[rMS-RPBEl] orthorhombic BaMg2Se2S [Imm2, No. 44]: volume = 26.1 Å³ per atom
[PET-OMAD-S+D3(BJ) (machine-learned potential)] delafossite silver gallate [R-3m, No. 166], +3% [11-20]/[0001] shear strain: lowest optical phonon at the zone centre (negative if imaginary) = 75.10 cm⁻¹
[GGA-PBEsol] Sc2S3 [C2/m]: volume = 20.4 Å³ per atom
[DFT-LDA] monoclinic CdZn2HgSe3Te [Cm, No. 8] (remark: doubtful: it includes the strain energy of another functional's geometry): energy of mixing from CdZn3Se3Te and CdHg3Se3Te in the Cm structure = 0.974 meV/atom
[r2SCAN meta-GGA] tetragonal BaMg2AgGa [I4mm, No. 107], cell parameters taken from BaMg2InGa: mean distance to the nearest neighbour = 2.985 Å, mean distance from the Ag site to its 5 nearest neighbours = 2.922 Å
[vdW-DF-cx] HfSe2IBr [C2] (remark: doubtful: it includes the strain energy of another functional's geometry): energy of formation = -1.19 eV per atom
[HSE06 hybrid DFT] hexagonal Ti2AgPdGa2 [P-6m2, No. 187], under an applied pressure of 12 GPa: volume = 14.6 Å³ per atom
[BEEF-vdW] rhombohedral Bi4Se2S [R-3m, No. 166]: energy of formation = -0.29 eV per atom
[HISS] tetragonal MgCd5Zn4Sn2 [I4/mmm, No. 139]: computed band gap = 0.00 eV
[HSE06 hybrid DFT] hexagonal Ti2PtPdIn2 [P-6m2, No. 187]: energy of formation = -0.62 eV per atom
[DFT-LDA] tetragonal AgPN2 [I-42d, No. 122]: computed band gap = 2.13 eV
[HSE06 hybrid DFT] tetragonal Ba2ZnIn [P4/mmm, No. 123]: energy of formation = -0.30 eV per atom